Simulation summary

cubic Sc2O3 (space group Ia-3), substitutional Be on the Sc site, at the 24d position, 6 × O at ⟨d⟩ = 2.12 Å by r2SCAN with HSE06 band edges + a polaron self-interaction correction (remark: a charge may not be stable; this method missed its lab check on levels) => ZPL (e⁻ capture at q = 0) 4.24 eV, reorganization energy for electron capture by the q = 0 defect 1.07 eV, mean energy of the phonons coupled to electron capture by a center of charge 0 62 meV, lower bound on the Huang–Rhys factor S for electron capture in charge state 0 17.4, classical energy barrier to non-radiative electron capture by the defect in charge state 0 2.33 eV, PL band width W(300 K) for electron capture by the 0 state 0.66 eV
Al8SbAs7 (space group F-43m), B on Sb's site, an ordered alloy by r2SCAN with HSE06 band edges => ZPL (e⁻ capture at q = -1) 0.93 eV
gallium antimonide GaSb, substitutional Bi on the Ga site by r2SCAN+rVV10 with HSE06 band edges (remark: an unsure finite-size correction) => no-phonon line energy for hole trapping by the defect in charge state 0 0.48 eV
YAG (Y3Al5O12), Li interstitial by DD-RSH-CAM (remark: a lower state may be missing; this method missed its lab check on levels) => no-phonon line energy for hole trapping by the defect in charge state 0 7.32 eV, E_rel (h⁺ capture at q = 0) 1.08 eV, mean energy of the phonons coupled to hole capture by a centre of charge 0 65 meV, Huang–Rhys factor S (lower bound, hole capture, q = 0) 16.7, classical hole capture barrier (q = 0) 9.00 eV, vertical emission energy for radiative hole capture by the 0 state 6.24 eV
Si2CN4 (space group Aea2), substitutional Ti on the C site by r2SCAN with HSE06 band edges (remark: this method missed its lab check on levels) => ZPL (e⁻ capture at q = +1) 4.12 eV, reorganization energy for electron capture by the q = +1 defect 1.05 eV, mean energy of the phonons coupled to electron capture by a center of charge +1 67 meV, classical energy barrier to non-radiative electron capture by the defect in charge state +1 2.25 eV, PL band width W(300 K) for electron capture by the +1 state 0.67 eV
cubic Dy2O3, Ru interstitial by DD-RSH-CAM (remark: a lower state may be missing; this method missed its lab check on levels) => ZPL (e⁻ capture at q = +3) 4.41 eV, reorganization energy for electron capture by the q = +3 defect 0.97 eV, mean energy of the phonons coupled to electron capture by a center of charge +3 60 meV, lower bound on the Huang–Rhys factor S for electron capture in charge state +3 16.1, classical energy barrier to non-radiative electron capture by the defect in charge state +3 3.03 eV, emission peak energy for radiative electron capture in charge state +3 3.44 eV
rhombohedral MoS2, substitutional Bi on the Mo site by DD-RSH-CAM (remark: a charge may not be stable; this method missed its lab check on levels) => no-phonon line energy for hole trapping by the defect in charge state -2 1.10 eV, E_rel (h⁺ capture at q = -2) 0.07 eV, vertical emission energy for radiative hole capture by the -2 state 1.04 eV, free-to-bound emission linewidth at 300 K (hole capture in charge state -2) 0.14 eV
alpha-Ga2O3 (space group R-3c), substitutional Ca on the Ga site by r2SCAN with HSE06 band edges + a polaron self-interaction correction (remark: this method missed its lab check on levels) => ZPL (e⁻ capture at q = 0) 3.39 eV, reorganization energy for electron capture by the q = 0 defect 1.25 eV, mean energy of the phonons coupled to electron capture by a center of charge 0 67 meV, lower bound on the Huang–Rhys factor S for electron capture in charge state 0 18.6, classical energy barrier to non-radiative electron capture by the defect in charge state 0 0.91 eV, PL band width W(300 K) for electron capture by the 0 state 0.74 eV
Al2SbAs (space group P-4m2), Bi on Al's site, an ordered alloy by r2SCAN+rVV10 with HSE06 band edges => ZPL (e⁻ capture at q = +1) 0.73 eV, reorganization energy for electron capture by the q = +1 defect 0.14 eV, mean energy of the phonons coupled to electron capture by a center of charge +1 29 meV, lower bound on the Huang–Rhys factor S for electron capture in charge state +1 4.7, classical energy barrier to non-radiative electron capture by the defect in charge state +1 0.64 eV, PL band width W(300 K) for electron capture by the +1 state 0.21 eV
ordered Ga0.125Al0.875N (space group Cm), substitutional Mn on the Ga site, atomically ordered alloy by DFT-HSE06 (remark: this method missed its lab check on levels) => ZPL (e⁻ capture at q = 0) 3.00 eV, reorganization energy for electron capture by the q = 0 defect 0.82 eV, mean energy of the phonons coupled to electron capture by a center of charge 0 87 meV, lower bound on the Huang–Rhys factor S for electron capture in charge state 0 9.5, classical energy barrier to non-radiative electron capture by the defect in charge state 0 1.44 eV, emission peak energy for radiative electron capture in charge state 0 2.17 eV
InAl3P4 (space group P-43m), Sn on P's site, an ordered alloy by DD-RSH-CAM (remark: this method missed its lab check on levels) => ZPL (e⁻ capture at q = 0) 1.36 eV, reorganization energy for electron capture by the q = 0 defect 0.30 eV, mean energy of the phonons coupled to electron capture by a center of charge 0 31 meV, lower bound on the Huang–Rhys factor S for electron capture in charge state 0 9.9, classical energy barrier to non-radiative electron capture by the defect in charge state 0 0.93 eV, emission peak energy for radiative electron capture in charge state 0 1.06 eV
ordered In0.25Al0.75As (space group P-43m), substitutional Pd on the Al site, atomically ordered alloy by DD-RSH-CAM => ZPL (e⁻ capture at q = 0) 1.42 eV, reorganization energy for electron capture by the q = 0 defect 0.19 eV, mean energy of the phonons coupled to electron capture by a center of charge 0 24 meV, lower bound on the Huang–Rhys factor S for electron capture in charge state 0 8.0, classical energy barrier to non-radiative electron capture by the defect in charge state 0 1.92 eV, emission peak energy for radiative electron capture in charge state 0 1.22 eV